gaseous [Lu(NH2)3]2; PBE0-D3(BJ); d_min(Lu-N), central atom to ligand 2.127 Å; maximum centre–ligand Lu–N bond distance 2.366 Å; intrinsic atomic orbital (IAO) charge of the central Lu atom 1.25 e; QTAIM atomic charge q(Lu) at the central atom 2.12 e; distance between the two central atoms 2.817 Å